Computed values

Formula & Symmetry & Functional & Bulk modulus [GPa] \\
\hline
hexagonal Ca$_{2}$PdC$_{6}$ & P-6m2, #187 & DFT (r2SCAN) & 107 \\
MoS8 & P-1 & r²SCAN+D4 & 22 \\